{"compound": "(101) Fe₆Co₂N surface", "space_group": "I4/mmm", "system": "film thickness 12.3 Å", "method": "r2SCAN", "near-Fermi-level density of states (DOS, window half-width ≈ 0.2 eV) [states/eV per atom]": 0.475, "spin polarization ratio near the Fermi energy [%]": -29.82, "maximum local spin moment [Bohr magnetons]": 2.956}
{"compound": "Ti2TaMo3", "space_group": "P4mm", "system": "(110) surface, 4.4 Å film", "method": "PBEsol", "near-Fermi-level density of states (DOS, window half-width ≈ 0.2 eV) [states/eV per atom]": 1.403}
{"compound": "NbVN₂", "space_group": "Imm2", "method": "r2SCAN", "near-Fermi-level density of states (DOS, window half-width ≈ 0.2 eV) [states/eV per atom]": 0.120}
{"compound": "(010) Mg₂La₃Pt₂AuIn surface", "space_group": "Amm2", "system": "film thickness 6.6 Å", "method": "r2SCAN+SOC", "near-Fermi-level density of states (DOS, window half-width ≈ 0.2 eV) [states/eV per atom]": 0.755}
{"compound": "Hf₅In₃", "system": "slab model of the (110) surface, t_film ≈ 11 Å, surface ∥ parent {100}_cubic, outermost In → Ga", "method": "WC", "near-Fermi-level density of states (DOS, window half-width ≈ 0.2 eV) [states/eV per atom]": 0.989}
{"compound": "(110) RuZn₄ surface", "space_group": "I4/m", "system": "film thickness 4.4 Å", "method": "HSE06", "near-Fermi-level density of states (DOS, window half-width ≈ 0.2 eV) [states/eV per atom]": 0.358}
{"compound": "(112̄0) Hf₂PbC surface", "space_group": "P6₃/mmc", "system": "film thickness 5.0 Å", "method": "EV93", "near-Fermi-level density of states (DOS, window half-width ≈ 0.2 eV) [states/eV per atom]": 0.660}
{"compound": "(101̄0) RuRh₂Ga₃ surface", "space_group": "P3̄m1", "system": "film thickness 11.0 Å", "method": "HSE06", "near-Fermi-level density of states (DOS, window half-width ≈ 0.2 eV) [states/eV per atom]": 0.323}
{"compound": "(110) ScTiNi₂ surface", "space_group": "P4/mmm", "system": "film thickness 8.5 Å", "method": "HSE06", "near-Fermi-level density of states (DOS, window half-width ≈ 0.2 eV) [states/eV per atom]": 0.428}
{"compound": "Zr4TiIn3", "space_group": "I4/mmm", "system": "(100) surface, 10.8 Å film", "method": "r2SCAN", "near-Fermi-level density of states (DOS, window half-width ≈ 0.2 eV) [states/eV per atom]": 0.943}
{"compound": "Ru4Ir5", "space_group": "I4/mmm", "method": "HSE06", "near-Fermi-level density of states (DOS, window half-width ≈ 0.2 eV) [states/eV per atom]": 0.712}
{"compound": "(010) Sr₃RuC₄ surface", "space_group": "C2/m", "system": "film thickness 7.5 Å", "method": "r2SCAN+SOC", "near-Fermi-level density of states (DOS, window half-width ≈ 0.2 eV) [states/eV per atom]": 0.492}